Simulation summary

We ran PET-OMat-S (machine-learned potential) on a (010)-oriented beta-gallium(III) selenide surface (5.8 Å film) and found that its surface energy is 0.3 J/m².

When TiSiC2 in P3m1, #156 is calculated with PBE, the lattice constant a is 3.193 Å and the lattice constant c is 21.42 Å.

When a (11-20)-oriented hcp thallium surface (8.6 Å film) is calculated with PBE (remark: doubtful), the density of states within about 0.2 eV of the Fermi level is 0.446 states/eV per atom.

We ran MACE-MPA-0 (machine-learned potential) on the (11-20) surface of CoPt2NiSi2 in R3m (7.7 Å film) and found that its surface energy is 1.7 J/m².